Calculated properties

formula & symmetry & system & functional & remark & theoretical energy band gap [eV] \\
\hline
C3Ta4 & R-3m, #166 & on the lattice of Hf4C3 & rVV10 & - & 0.0 \\
CrP & I41md & on the lattice of VP & WC & - & 0.0 \\
GeILaMg & R-3m, #166 & - & rev-vdW-DF2 & - & 0.9 \\
Bi3Sb2ScSe9 & P3m1, #156 & - & LDA & doubtful: the gap is so narrow that the bands may be crossed or inverted & 0.1 \\